Simulation summary

We ran r2SCAN on monoclinic Li2CuBiS4 (Pc, No. 7) (remark: doubtful: the gap is so narrow that the bands may be inverted) and found that its hole mass (harmonic mean over directions) is 0.447 m_e.

We ran SCAN+rVV10 on trigonal In6TeSe2S3 (P3m1, No. 156) (remark: doubtful: the gap is so narrow that the bands may be inverted) and found that its hole mass (harmonic mean over directions) is 0.294 m_e.

When trigonal ordered HfS0.5Se1.5 (P3m1, No. 156) is calculated with rev-vdW-DF2, the hole mass (harmonic mean over directions) is 0.250 m_e, the shear modulus (Hill average) is 25.43 GPa, the Young's modulus (Hill average) is 61.68 GPa, the elastic constant C11 is 125.2 GPa and the elastic constant C12 is 24.81 GPa.

We ran mBEEF on monoclinic CdAl4SbAs3Se (Pm, No. 6) (under biaxial strain of +0.75% in the (100) plane) and found that its hole mass (harmonic mean over directions) is 0.325 m_e.